{"compound": "Zn16AuSc2", "space_group": "R3m", "method": "r²SCAN", "intensity reflection coefficient at 450 nm [%]": 60, "intensity reflection coefficient at 550 nm [%]": 56, "intensity reflection coefficient at 633 nm [%]": 54, "intensity reflection coefficient at 650 nm [%]": 55}
{"compound": "C32H34N4O6", "space_group": "P-1", "method": "r2SCAN+rVV10", "enthalpy of formation [eV/atom]": -0.18}